## Tc2Al3 [P-3m1, #164]
DFT-r2SCAN results
density ρ: 5.58 g/cm3
decomposition energy (negative if stable): 331 meV per atom
E_coh per atom: 4.84 eV per atom
Fermi-level density of states: 0.79 per eV per atom
experimental value: density = 6.022 g/cm³ (X-ray)

## MoReCl7 [P2/c, #13]
r²SCAN+U+rVV10 results
calculated smallest valence-to-conduction band separation at the same k-point: 1.54 eV